Simulation summary

alpha-quartz SiO2 was studied in DFT-LDA (remark: doubtful: it includes the strain energy of another functional's geometry), where its structural energy difference relative to the P6222 form equals -11.41 meV atom⁻¹. Within PET-MAD-S 1.6 (machine-learned potential), MoSi2 (P6/mmm, No. 191) is found to have a structural energy difference relative to the P6222 form of 703.6 meV atom⁻¹. tetragonal GeO2 was studied in DFT (PBE), where its structural energy difference relative to the P6222 form equals -71.05 meV atom⁻¹. WSi2 (Fm-3m, No. 225) was studied in LDA (VWN) (remark: doubtful: it includes the strain energy of another functional's geometry), where its structural energy difference relative to the P6222 form equals 835.2 meV atom⁻¹. TiO2 (P3121) was studied in Buckingham (force field), where its structural energy difference relative to the P6222 form equals 0.00 meV atom⁻¹. CO2 (P3_121, No. 152) was studied in DFT-LDA, where its structural energy difference relative to the P6222 form equals -177.6 meV atom⁻¹.